Calculated properties

Crystal & Symmetry & Method & Remark & net magnetization [μB/atom] \\
\hline
tetragonal RaBiO3 & I4/m, tetragonal & r²SCAN & - & 0.00 \\
trigonal LaSn3Si3 & P-3, trigonal & r²SCAN & - & 0.00 \\
triclinic AgAuO·H2O & P1, triclinic & r2SCAN+rVV10 & - & 0.00 \\
orthorhombic NaAgSiF6 & P21212, orthorhombic & r²SCAN & - & 0.00 \\
tetragonal Hf2W3Mo2Zn & P4/mmm, tetragonal & r²SCAN & - & 0.00 \\
Cd3Ti5N4 & P63/mmc & r²SCAN & - & 0.00 \\
rhombohedral Li4Pm2TlAl & R-3m, rhombohedral & r²SCAN & 4f moments left out & 0.00 \\
orthorhombic SrInAlO4 & Pnma, orthorhombic & r²SCAN & - & 0.00 \\
Ga2SbAs & I-42d & r2SCAN+rVV10 & - & 0.00 \\
monoclinic CoGeS4 & C2/m, monoclinic & r2SCAN+rVV10 & - & 0.00 \\
triclinic Ca2Ti5O12 & P-1, triclinic & r²SCAN & - & 0.00 \\
Zr2Zn2Sn & P4/mbm & r²SCAN & - & 0.00 \\